Simulation summary

## CuWNO6 in P-1
r2SCAN+rVV10 results
formation enthalpy: -1.19 eV atom⁻¹

## orthorhombic Rb₃SbTe₄ in Cmc2₁, orthorhombic
r2SCAN+rVV10 results
formation enthalpy: -0.81 eV atom⁻¹

## tetragonal CeAgSe₂ in I4₁md, tetragonal
r²SCAN results
formation enthalpy: -1.40 eV atom⁻¹

## ZnNiZrO5 in P-1
r2SCAN+U results
formation enthalpy: -2.08 eV atom⁻¹

## Zn2SnO3(CO3) in P-1
r2SCAN+rVV10 results
formation enthalpy: -1.61 eV atom⁻¹

## NiSc2O5 in Pbcn
r2SCAN+U results
formation enthalpy: -2.66 eV atom⁻¹

## triclinic Ag₂RuCO₂F₆ in P-1, triclinic
r2SCANh results
formation enthalpy: -1.61 eV atom⁻¹

## tetragonal W₅Be₄B₂ in I4/mmm, tetragonal
r²SCAN results
formation enthalpy: 0.10 eV atom⁻¹

## rhombohedral CaMgCoNi₃ in R3m, rhombohedral
PBEsol results
formation enthalpy: -0.10 eV atom⁻¹

## triclinic Ho₂CrO₂S₄ in P-1, triclinic
r2SCAN+rVV10 results
formation enthalpy: -2.23 eV atom⁻¹

## Fe2RuGe7 in I4/mmm
r²SCAN results
formation enthalpy: 0.08 eV atom⁻¹

## monoclinic BaMoAgP₃ in Pm, monoclinic
r²SCAN results
formation enthalpy: -0.66 eV atom⁻¹